First-principles data

Formula  Space group  System  Method  Result
Hf3TaS2Te5Se  Pm, No. 6  +1.5% biaxial strain in the (010) plane  r²SCAN  near-Fermi-level density of states (DOS, window half-width ≈ 0.4 eV) 0.373 states/eV per atom
IrGe4 (iridium germanide)  P3_121, No. 152  -1% uniaxial strain along [11-20]  r²SCAN  near-Fermi-level density of states (DOS, window half-width ≈ 0.4 eV) 0.209 states/eV per atom; energy difference ΔE with respect to the unstrained lattice 0.785 meV/atom; axial stress under uniaxial loading (tensile positive) -1.522 GPa